Q: What does DFT (r2SCAN) give for a Na-on-Hf substitution in monoclinic HfO2 (P2_1/c, No. 14) (net spin 1 μB at charge -2 and 0 μB at charge -3) (remark: one charge is never the lowest (negative U); the host also self-traps holes; from an extrapolated curve; such barriers missed their lab check, and real ones can be far lower)?
A: The classical hole-capture energy barrier from the crossing of the configuration-coordinate curves, initial charge -3 is 0.02 eV and the non-radiative hole-capture barrier by Marcus theory, starting from charge state -3 is 0.06 eV.